{"compound": "InWN2", "space_group": "P-6m2", "method": "PBEsol", "density [g/cm³]": 10.62, "energy above competing phases [meV/atom]": 78, "states at Fermi level [per eV per atom]": 0.44}
{"compound": "strontium scandate", "space_group": "Pnma", "method": "r2SCAN", "density [g/cm³]": 4.60, "energy above competing phases [meV/atom]": -42, "cohesive energy [eV/atom]": 6.68, "measured": "density 4.59 g/cm³"}